Simulation summary

Be₂PCl in I4̄2d by r2SCAN -> cell volume per atom 16.1 Å³/atom
TlSbTe2 in R-3m by rev-vdW-DF2 -> ΔEf -0.21 eV per atom
(0 0 1) Sc₂RuAl surface in P4/mmm by r2SCAN -> E_surf 1.47 J/m^2
Tl₂Ba₂Mg₁₁Sb₂F₃₄ in P1̄ by r2SCAN -> bulk modulus B 61 GPa
YAg₆Zn₆ in Immm by r2SCAN -> total magnetic moment per atom 0.00 μ_B/atom
(1 2 0) lead metaniobate surface in Amm2 by r²SCAN+rVV10 -> E_surf 1.09 J/m^2
Sc₂HfN₃ in P3̄m1 by r2SCAN -> plasma energy (minimum over polarisation directions) 4.58 eV, intermediate-to-maximum principal plasma frequency ratio 1, solar absorptance αs (flat surface) 38 %, T_vis (daylight, 10 nm thick film) 95 %, −ε1/ε2 at 633 nm 2.43, reflectance at 633 nm 68 %
(1 1 0) Cu₄In₂Sn surface in Cmcm by r2SCAN -> work function Φ 4.41 eV
Sr₃BiN in P6₃/mmc, temperature: 600, bands: hse06, carriers: holes, doping: 19 by derived from AMSET without the carriers' screening of phonons (r²SCAN's bands fitted to HSE06's, with spin-orbit coupling), and from the phonons' Boltzmann equation (r²SCAN+rVV10) -> p-type zT_max at 600 K with κ_lat extrapolated from 300 K 0.31
LiIr2As in Fm-3m by PBEsol -> total magnetic moment per atom 0.00 μ_B/atom
ordered Mg₀.₅Zn₀.₅Hf₀.₅Ti₀.₅Al₂ in Pmm2 by r2SCAN -> bulk modulus B 102 GPa
cubic silver molybdate by r²SCAN+U -> total magnetic moment per atom 0.00 μ_B/atom